First-principles data

Within MS0, a sheet of CaSn2O3 (space group Pnma) (1 layer) (remark: doubtful: it includes the strain energy of another functional's geometry) is found to have a formation enthalpy of -1.91 eV per atom.
Within r2SCAN+rVV10, Co substituting for Se in beta-GaSe (space group P63/mmc) (1 in 16) (remark: doubtful: it includes the strain energy of another functional's geometry) is found to have a substitution energy E_sub of 4.26 eV.
Au3AgZn4 (space group R-3m) was studied in HSEsol, where its density of electronic states g(E) within roughly 0.4 eV on either side of the Fermi level equals 0.212 states/eV per atom.
A hafnium dopant on a lutetium site in Lu2MnSe4 (space group I41/amd) (1 of 8 replaced) was studied in optPBE-vdW (remark: doubtful: it includes the strain energy of another functional's geometry), where its substitution energy E_sub equals 1.72 eV.